Relaxed structures from a DFT study of Al(CH3)3 adsorbed on Al/Ir-terminated IrAl(110) precovered with 7.8 CH3 per nm²

They can include metastable forms and reference structures, such as a clean host or a free molecule. Learned potentials proposed many of the starting structures, and made any amorphous part.

A slab (Al33C11H33Ir32), relaxed in rev-vdW-DF2 with the first 32 atoms held:
109
Lattice="10.4141 0 0 -3.4714 9.8185 0 0 0 25" pbc="T T F"
Ir 0.868 1.227 6
Al 3.471 1.227 6
Ir 6.075 1.227 6
Al 8.678 1.227 6
Al 0 3.682 6
Ir 2.603 3.682 6
Al 5.207 3.682 6
Ir 7.81 3.682 6
Ir -0.868 6.136 6
Al 1.736 6.136 6
Ir 4.339 6.136 6
Al 6.943 6.136 6
Al -1.736 8.591 6
Ir 0.868 8.591 6
Al 3.471 8.591 6
Ir 6.075 8.591 6
Al 0 0 8.126
Ir 2.603 0 8.126
Al 5.207 0 8.126
Ir 7.81 0 8.126
Ir -0.868 2.455 8.126
Al 1.736 2.455 8.126
Ir 4.339 2.455 8.126
Al 6.943 2.455 8.126
Al -1.736 4.909 8.126
Ir 0.868 4.909 8.126
Al 3.471 4.909 8.126
Ir 6.075 4.909 8.126
Ir -2.603 7.364 8.126
Al 0 7.364 8.126
Ir 2.603 7.364 8.126
Al 5.207 7.364 8.126
Ir 0.854 1.237 10.21
Ir 6.093 1.215 10.206
Ir 2.621 3.67 10.206
Ir 7.795 3.693 10.207
Ir -0.85 6.123 10.205
Ir 4.323 6.148 10.208
Ir 0.851 8.604 10.208
Ir 6.091 8.579 10.207
Al 3.473 1.23 10.305
Al 8.678 1.226 10.306
Al 0.001 3.682 10.305
Al 5.206 3.681 10.304
Al 1.735 6.136 10.303
Al 6.944 6.138 10.304
Al -1.738 8.589 10.304
Al 3.472 8.593 10.305
Al 5.202 0.006 12.408
Ir 7.793 0.012 12.396
Al 10.403 0.002 12.406
Ir -0.867 2.455 12.401
Al 1.73 2.465 12.406
Ir 4.323 2.469 12.391
Al 6.936 2.459 12.409
Ir 0.851 4.924 12.389
Al 3.464 4.913 12.412
Ir 6.076 4.909 12.398
Al 8.673 4.915 12.409
Al -0.007 7.366 12.406
Ir 2.605 7.362 12.395
Al 5.201 7.37 12.412
Ir 7.792 7.374 12.387
Ir -0.867 9.816 12.402
C 2.275 0.221 14.542
C 4.818 2.126 14.482
C 9.163 2.728 14.521
C 1.318 4.596 14.487
C 5.699 5.179 14.521
C -2.115 7.002 14.471
C 2.205 7.643 14.511
C 4.775 9.508 14.499
H 9.218 0.09 14.822
H 4.779 1.075 14.803
H 5.791 2.526 14.803
H 1.268 3.547 14.809
H 2.29 4.992 14.814
H 8.251 5.948 14.787
H 1.24 7.236 14.843
H -1.137 7.39 14.795
H 4.727 8.459 14.825
H 2.261 8.688 14.847
H 2.353 1.269 14.864
H 8.195 2.33 14.856
H -1.18 3.771 14.857
H 4.734 4.776 14.857
H 5.762 6.224 14.857
H -2.165 9.633 14.863
H 6.486 4.621 15.049
H 2.99 7.09 15.048
H 7.534 7.54 15.048
H -0.394 9.459 15.026
H 7.47 0.235 15.058
H -0.469 2.164 15.051
H 4.049 2.666 15.054
H 0.545 5.141 15.051
H 0.98 2.568 17.082
H 2.732 2.897 17.063
H 6.834 9.216 17.085
H 4.893 0.356 17.182
H 0.826 8.494 17.201
Al 2.298 0.342 17.437
H -2.447 7.88 17.415
C 1.946 2.28 17.527
C 0.674 9.498 17.628
C -2.691 8.924 17.668
H 1.899 2.586 18.588
H -3.005 8.928 18.727
H 0.925 9.42 18.701

A slab (Al33C11H33Ir32), relaxed in rev-vdW-DF2 with the first 32 atoms held:
109
Lattice="10.4141 0 0 -3.4714 9.8185 0 0 0 25" pbc="T T F"
Ir 0.868 1.227 6
Al 3.471 1.227 6
Ir 6.075 1.227 6
Al 8.678 1.227 6
Al 0 3.682 6
Ir 2.603 3.682 6
Al 5.207 3.682 6
Ir 7.81 3.682 6
Ir -0.868 6.136 6
Al 1.736 6.136 6
Ir 4.339 6.136 6
Al 6.943 6.136 6
Al -1.736 8.591 6
Ir 0.868 8.591 6
Al 3.471 8.591 6
Ir 6.075 8.591 6
Al 0 0 8.126
Ir 2.603 0 8.126
Al 5.207 0 8.126
Ir 7.81 0 8.126
Ir -0.868 2.455 8.126
Al 1.736 2.455 8.126
Ir 4.339 2.455 8.126
Al 6.943 2.455 8.126
Al -1.736 4.909 8.126
Ir 0.868 4.909 8.126
Al 3.471 4.909 8.126
Ir 6.075 4.909 8.126
Ir -2.603 7.364 8.126
Al 0 7.364 8.126
Ir 2.603 7.364 8.126
Al 5.207 7.364 8.126
Ir 0.859 1.24 10.181
Ir 6.083 1.219 10.185
Ir 7.82 3.69 10.243
Ir 4.354 6.116 10.249
Ir 0.853 8.591 10.191
Ir 6.051 8.6 10.196
Al 3.473 1.222 10.264
Al 8.683 1.222 10.283
Al 0.023 3.697 10.332
Ir 2.603 3.697 10.253
Al 5.228 3.684 10.306
Ir -0.856 6.129 10.254
Al 1.726 6.131 10.325
Al 6.937 6.131 10.313
Al -1.744 8.596 10.271
Al 3.464 8.587 10.277
Al 6.962 2.396 12.325
Ir -0.848 9.81 12.321
Ir -0.813 2.382 12.384
Al 1.759 2.406 12.361
Ir 4.377 2.388 12.356
Al -1.71 4.91 12.377
Al 3.498 4.901 12.404
Ir -2.604 7.396 12.369
Al 0.037 7.421 12.418
Ir 2.62 7.406 12.38
Al 5.221 7.389 12.384
Al 1.722 9.785 12.373
Ir 4.35 9.798 12.393
Al 6.945 9.796 12.374
Ir 6.106 4.878 12.481
Ir 0.889 4.93 12.56
H 8.373 4.081 14.195
C 7.288 4.248 14.211
C 1.986 0.565 14.312
H 3.056 3.984 14.294
C 2.041 4.402 14.344
C 5.013 5.384 14.281
H 3.999 5.809 14.262
H -1.228 5.98 14.315
C -0.224 5.538 14.363
C 7.389 0.286 14.487
C 4.572 2.079 14.492
C -0.686 2.17 14.526
C 7.586 7.63 14.511
H 1.005 0.21 14.642
H 2.015 1.634 14.572
H 6.925 3.284 14.601
H 4.534 1.021 14.782
H 7.484 1.324 14.825
H 5.581 6.174 14.784
H 6.778 8.307 14.836
H 6.364 0.047 14.852
H 9.714 1.126 14.857
H 5.498 2.484 14.914
H 0.228 2.607 14.937
H 1.477 3.638 14.895
H 4.995 4.505 14.937
H 0.373 6.302 14.872
Al 2.621 7.835 14.859
H -1.898 8.015 14.941
H 2.731 0.092 14.958
H 3.747 2.554 15.042
H 8.892 2.653 15.048
H -0.271 4.661 15.02
H 7.113 4.974 15.01
H 2.093 5.28 15.003
H 7.386 6.662 14.982
H 4.639 9.526 15.077
H 0.031 8.316 15.496
C 1.016 8.276 15.974
H 5.005 7.573 16.122
C 3.933 7.427 16.312
H 1.18 9.24 16.488
H 3.805 6.399 16.695
H 0.963 7.515 16.774
H 3.648 8.106 17.135

A slab (Al33C11H33Ir32), relaxed in rev-vdW-DF2 with the first 32 atoms held:
109
Lattice="10.4141 0 0 -3.4714 9.8185 0 0 0 25" pbc="T T F"
Ir 0.868 1.227 6
Al 3.471 1.227 6
Ir 6.075 1.227 6
Al 8.678 1.227 6
Al 0 3.682 6
Ir 2.603 3.682 6
Al 5.207 3.682 6
Ir 7.81 3.682 6
Ir -0.868 6.136 6
Al 1.736 6.136 6
Ir 4.339 6.136 6
Al 6.943 6.136 6
Al -1.736 8.591 6
Ir 0.868 8.591 6
Al 3.471 8.591 6
Ir 6.075 8.591 6
Al 0 0 8.126
Ir 2.603 0 8.126
Al 5.207 0 8.126
Ir 7.81 0 8.126
Ir -0.868 2.455 8.126
Al 1.736 2.455 8.126
Ir 4.339 2.455 8.126
Al 6.943 2.455 8.126
Al -1.736 4.909 8.126
Ir 0.868 4.909 8.126
Al 3.471 4.909 8.126
Ir 6.075 4.909 8.126
Ir -2.603 7.364 8.126
Al 0 7.364 8.126
Ir 2.603 7.364 8.126
Al 5.207 7.364 8.126
Ir 0.851 1.24 10.206
Ir 6.091 1.216 10.207
Ir 2.619 3.67 10.207
Ir 7.794 3.693 10.207
Ir -0.854 6.126 10.209
Ir 4.321 6.149 10.205
Ir 0.851 8.604 10.206
Ir 6.093 8.579 10.208
Al 3.471 1.226 10.305
Al 8.679 1.228 10.305
Al 0 3.681 10.306
Al 5.208 3.683 10.304
Al 1.736 6.137 10.305
Al 6.941 6.134 10.304
Al -1.734 8.593 10.305
Al 3.471 8.591 10.303
Ir 7.808 0.002 12.395
Ir -0.851 2.441 12.395
Al 1.741 2.45 12.409
Ir 4.338 2.456 12.398
Al 6.95 2.451 12.412
Al -1.73 4.9 12.405
Ir 0.867 4.911 12.4
Al 3.478 4.906 12.409
Ir 6.09 4.895 12.387
Al 0.011 7.362 12.406
Ir 2.622 7.353 12.389
Al 5.211 7.358 12.406
Ir 7.806 7.364 12.4
Al -3.465 9.816 12.408
Ir -0.851 9.808 12.393
Al 1.741 9.813 12.412
C 2.143 0.333 14.487
C 4.723 2.189 14.52
C 9.113 2.757 14.5
C 1.256 4.637 14.52
C 5.573 5.248 14.472
C -2.275 7.117 14.538
C 2.16 7.682 14.488
C 4.739 9.533 14.509
H 9.178 0.112 14.845
H 2.196 1.383 14.809
H 8.139 2.365 14.827
H -1.244 3.806 14.823
H 4.596 4.853 14.789
H 5.615 6.299 14.796
H 1.188 7.286 14.811
H 4.675 8.488 14.841
H 2.21 8.731 14.816
H -2.305 9.761 14.81
H 4.666 1.144 14.856
H 5.687 2.597 14.855
H 1.204 3.592 14.854
H 2.216 5.052 14.855
H 8.077 6.067 14.856
H -1.312 7.536 14.86
H 7.429 0.272 15.048
H 3.935 2.744 15.05
H 6.336 4.705 15.047
H 7.327 7.68 15.026
H -0.528 2.206 15.057
H 0.464 5.186 15.052
H 2.932 7.134 15.051
H -0.561 9.604 15.055
H 8.221 4.532 17.045
H 0.366 6.708 17.081
H 0.029 8.459 17.089
H 5.939 8.355 17.203
H -3.134 9.53 17.185
H 6.568 5.094 17.407
Al -2.189 7.113 17.435
C -0.257 7.495 17.538
C 7.632 5.245 17.646
C 6.929 8.585 17.631
H 0.042 7.546 18.6
H 7.769 4.939 18.699
H 6.763 8.79 18.704

A slab (Al33C11H33Ir32), relaxed in rev-vdW-DF2 with the first 32 atoms held:
109
Lattice="10.4141 0 0 -3.4714 9.8185 0 0 0 25" pbc="T T F"
Ir 0.868 1.227 6
Al 3.471 1.227 6
Ir 6.075 1.227 6
Al 8.678 1.227 6
Al 0 3.682 6
Ir 2.603 3.682 6
Al 5.207 3.682 6
Ir 7.81 3.682 6
Ir -0.868 6.136 6
Al 1.736 6.136 6
Ir 4.339 6.136 6
Al 6.943 6.136 6
Al -1.736 8.591 6
Ir 0.868 8.591 6
Al 3.471 8.591 6
Ir 6.075 8.591 6
Al 0 0 8.126
Ir 2.603 0 8.126
Al 5.207 0 8.126
Ir 7.81 0 8.126
Ir -0.868 2.455 8.126
Al 1.736 2.455 8.126
Ir 4.339 2.455 8.126
Al 6.943 2.455 8.126
Al -1.736 4.909 8.126
Ir 0.868 4.909 8.126
Al 3.471 4.909 8.126
Ir 6.075 4.909 8.126
Ir -2.603 7.364 8.126
Al 0 7.364 8.126
Ir 2.603 7.364 8.126
Al 5.207 7.364 8.126
Ir 0.854 1.244 10.232
Ir 2.583 3.701 10.203
Ir 7.818 3.655 10.248
Ir -0.884 6.145 10.194
Ir 4.35 6.128 10.192
Ir 0.884 8.591 10.196
Ir 6.056 8.604 10.222
Al 3.466 1.238 10.287
Ir 6.077 1.223 10.254
Al -0.022 3.677 10.3
Al 5.196 3.684 10.3
Al 6.941 6.137 10.286
Al 1.735 6.152 10.265
Al -1.735 8.593 10.277
Al 3.473 8.606 10.32
Al 8.659 1.217 10.36
Ir 2.579 0.016 12.344
Al -1.759 4.974 12.347
Ir 2.542 7.373 12.326
Al 5.181 7.354 12.335
Al 6.936 9.812 12.335
Al 5.138 0.002 12.401
Al 1.74 2.506 12.375
Ir 4.306 2.475 12.408
Al 6.9 2.482 12.416
Al 3.442 4.937 12.397
Ir 6.044 4.946 12.375
Ir 0.832 4.963 12.358
Al -0.032 7.395 12.383
Ir 7.788 7.401 12.398
Ir -0.847 2.457 12.498
Ir 7.697 0.024 12.623
C 8.424 2.987 14.238
C 3.333 6.6 14.197
H 1.564 2.033 14.271
C 0.455 2.07 14.26
H 7.32 3.008 14.29
H 3.435 5.514 14.414
C -0.393 9.536 14.415
C 3.919 2.716 14.525
C 6.125 4.919 14.524
C 0.679 5.216 14.505
H 4.298 7.004 14.535
H 6.051 8.818 14.491
C -2.581 7.442 14.558
C 5.122 9.395 14.594
H 4.011 0.207 14.727
H 0.208 1.107 14.73
H 8.694 3.97 14.655
H -0.312 8.495 14.749
H 0.726 6.268 14.816
H 3.13 2.063 14.906
H 3.682 3.736 14.858
H 5.809 3.954 14.916
H -0.254 4.821 14.92
H 7.128 5.126 14.901
H 2.578 6.929 14.907
H -2.399 8.453 14.93
H 2.277 0.181 15.013
Al 6.53 0.217 15.041
H 8.695 2.249 14.993
H 0.219 2.875 14.959
H 1.508 4.694 15.005
H 5.465 5.667 14.977
H -1.783 6.8 14.967
H 6.891 7.084 14.978
H 4.831 2.425 15.06
H 8.886 0.471 15.164
H 4.584 8.718 15.303
H 1.44 7.965 15.806
C 2.126 8.708 16.222
H 6.981 2.684 16.27
C 6.705 1.64 16.441
H 2.863 8.174 16.849
H 1.529 9.331 16.908
H 5.753 1.641 16.995
H 7.454 1.219 17.142

A slab (Al33C11H33Ir32), relaxed in rev-vdW-DF2 with the first 32 atoms held:
109
Lattice="10.4141 0 0 -3.4714 9.8185 0 0 0 25" pbc="T T F"
Ir 0.868 1.227 6
Al 3.471 1.227 6
Ir 6.075 1.227 6
Al 8.678 1.227 6
Al 0 3.682 6
Ir 2.603 3.682 6
Al 5.207 3.682 6
Ir 7.81 3.682 6
Ir -0.868 6.136 6
Al 1.736 6.136 6
Ir 4.339 6.136 6
Al 6.943 6.136 6
Al -1.736 8.591 6
Ir 0.868 8.591 6
Al 3.471 8.591 6
Ir 6.075 8.591 6
Al 0 0 8.126
Ir 2.603 0 8.126
Al 5.207 0 8.126
Ir 7.81 0 8.126
Ir -0.868 2.455 8.126
Al 1.736 2.455 8.126
Ir 4.339 2.455 8.126
Al 6.943 2.455 8.126
Al -1.736 4.909 8.126
Ir 0.868 4.909 8.126
Al 3.471 4.909 8.126
Ir 6.075 4.909 8.126
Ir -2.603 7.364 8.126
Al 0 7.364 8.126
Ir 2.603 7.364 8.126
Al 5.207 7.364 8.126
Ir 0.885 1.215 10.213
Ir 6.077 1.234 10.204
Ir 2.615 3.673 10.188
Ir -0.896 6.135 10.229
Ir 4.354 6.134 10.241
Ir 0.85 8.613 10.185
Ir 6.104 8.585 10.243
Al 3.475 1.237 10.28
Al 8.687 1.229 10.301
Al 0.004 3.668 10.278
Al 5.205 3.688 10.314
Ir 7.782 3.683 10.253
Al 1.738 6.145 10.25
Al 6.937 6.132 10.348
Al -1.742 8.578 10.312
Al 3.466 8.597 10.273
Ir 0.886 4.945 12.309
Al 0.039 7.379 12.332
Ir 2.58 7.365 12.325
Al 0.013 0.021 12.399
Al 5.233 0.033 12.387
Ir 4.288 2.442 12.401
Al 6.927 2.413 12.41
Ir -0.832 2.457 12.391
Al 1.735 2.458 12.417
Al -1.701 4.892 12.364
Al 3.417 4.872 12.376
Al 5.17 7.366 12.36
Ir -0.822 9.81 12.396
Ir 4.32 9.798 12.371
Ir 6.026 4.891 12.529
Ir -2.582 7.367 12.524
H 7.076 2.722 14.319
C 6.76 3.79 14.273
H -1.289 5.33 14.303
C 5.152 5.845 14.323
C -1.746 6.344 14.288
H 4.646 6.832 14.331
C 7.095 8.466 14.293
H 6.819 9.547 14.342
C 1.366 4.741 14.391
C 2.016 7.692 14.396
C -0.796 2.493 14.546
C -0.578 9.686 14.527
C 4.287 9.674 14.513
H 1.394 3.705 14.714
H 2.314 5.195 14.709
H 1.059 7.247 14.701
H 2.005 8.735 14.733
H 7.589 4.297 14.779
H 4.392 5.183 14.774
H -0.947 6.943 14.751
H 6.23 7.982 14.754
H 3.892 0.146 14.932
H 6.871 0.361 14.902
Al 4.07 2.141 14.922
H -0.612 3.498 14.938
H 4.237 8.643 14.877
H -0.645 8.664 14.916
H 8.629 0.327 14.97
H 2.126 0.454 15.045
H -0.001 1.848 14.952
H 8.681 2.137 14.975
H 5.913 3.785 14.963
H 0.58 5.245 14.975
H 5.981 5.922 15.037
H 7.837 6.298 15.001
H 2.783 7.184 15
H -2.489 8.411 14.996
H 6.563 1.758 16.12
H 1.586 2.4 16.065
C 5.486 1.762 16.316
C 2.65 2.558 16.278
H 2.756 3.591 16.652
H 5.239 0.81 16.82
H 2.914 1.891 17.118
H 5.301 2.553 17.067
